Simulation summary

With r2SCAN, we obtain for ZnP2 (zinc phosphide) (space group Pna21) (carriers: holes, per-atom: 0.05) a superconducting temperature with 0.05 holes per atom in r2SCAN of 8.6 K, a superconducting temperature by anisotropic theory with 0.05 holes per atom in r2SCAN of 9.0 K, an electron-phonon coupling λ with 0.05 holes per atom in r2SCAN of 0.72 and a logarithmic mean energy of the phonons that couple with 0.05 holes per atom in r2SCAN of 21.9 meV.